DFT results

RhSi (P213), B20 structure, in tension along [111], other stresses relaxed / r2SCAN meta-GGA / length of the most stretched Rh–Si bond at 0% tensile strain 2.527 Å / length of the most stretched Rh–Si bond at 1% tensile strain 2.536 Å / length of the most stretched Rh–Si bond at 2.5% tensile strain 2.552 Å / length of the most stretched Rh–Si bond at 5% tensile strain 2.580 Å / length of the most stretched Rh–Si bond at 7.5% tensile strain 2.621 Å / length of the most stretched Rh–Si bond at 10% tensile strain 2.687 Å